{"compound": "MoVTaO8", "space_group": "#8", "method": "PET-OMat-S (machine-learned potential)", "lowest optical phonon at the zone centre (negative if imaginary) [cm⁻¹]": -208.3}
{"compound": "cubic antiperovskite Ca3SiO", "method": "PET-MAD-S 1.6 (machine-learned potential)", "lowest optical phonon at the zone centre (negative if imaginary) [cm⁻¹]": 131.7}
{"compound": "Cs2PbPBr", "space_group": "Cmmm", "method": "PET-OMAD-S (machine-learned potential)", "lowest optical phonon at the zone centre (negative if imaginary) [cm⁻¹]": 14.51}
{"compound": "Pb2Pd2Yb", "space_group": "#139", "method": "DFT-PBEsol", "lowest optical phonon at the zone centre (negative if imaginary) [cm⁻¹]": -60.71}